When V3Cu2 (space group I4/mmm) is calculated with BEEF-vdW, the DOS near EF (about ±0.4 eV) is 0.828 states/eV per atom.
When AgNCO (space group Cmcm) is calculated with r²SCAN+D3(BJ), the ΔEf is 0.36 eV/atom.
When the (0001) surface of Ir2Pt (space group P-3m1) (13.4 Å film) is calculated with OFR2, the workfunction is 5.60 eV.
When Ge substituting for Al (next to 8 Al and 4 V) in VAl2 (space group Fddd) (1 in 32) is calculated with HSE06, the substitutional energy is 0.44 eV.
When a neutral Al vacancy (VAl) (next to 10 Al and 2 Cu) in CuAl7 (space group P1) (32-atom cell) is calculated with r2SCAN, the DOS near EF (about ±0.4 eV) is 0.334 states/eV per atom.
We ran PBEsol on BaAl2S4 (barium aluminum sulfide) (space group I422) and found that its elastic tensor component C33 is 107.3 GPa, its elastic tensor component C44 is 21.26 GPa, its polycrystalline Poisson's ratio ν (Hill average) is 0.257, its speed of sound (longitudinal, polycrystalline) is 4.586 km s⁻¹, its transverse elastic wave velocity in the polycrystal is 2.623 km s⁻¹ and its Debye temperature derived from elastic moduli is 297.9 K.
We ran BEEF-vdW on a neutral Ga vacancy (VGa) (site 1 of 3) in Ca2Cu3ZnGa4 (space group P-4m2) (30-atom cell) and found that its DOS near EF (about ±0.4 eV) is 0.439 states/eV per atom.
When the (11-20) face of LaIrCoO6 (space group P312) (10.1 Å film) is calculated with r²SCAN+rVV10 (remark: doubtful: the run may have ended in a false, metastable or unconverged electronic or spin state), the DOS near EF (about ±0.2 eV) is 0.288 states/eV per atom, the spin polarisation near the Fermi level is -4.66 % and the largest single-site spin moment (m_max) is 1.944 μ_B.